La2Sn2O7 (space group Fd-3m), -3% uniaxial strain along [110] by PBEsol -> calculated electronic band gap 2.86 eV [expt.: unstrained La2Sn2O7 (cubic, Fd-3m): optical gap = 3.93 eV (hydrothermal powder, 13 nm crystallites, from absorption edge, UV-vis diffuse reflectance)]
tetragonal GaNi$_{5}$P (space group P4/mmm, no. 123), -1% biaxial strain in the (100) plane by PBEsol+DMFT -> calculated electronic band gap 0.00 eV
C6H5ClN2O2 (space group Pc), at 1 GPa by mTASK -> calculated electronic band gap 1.92 eV
orthorhombic Ni$_{2}$PdPtFe$_{4}$ (space group Cmmm, no. 65) by PBEsol+DMFT -> calculated electronic band gap 0.00 eV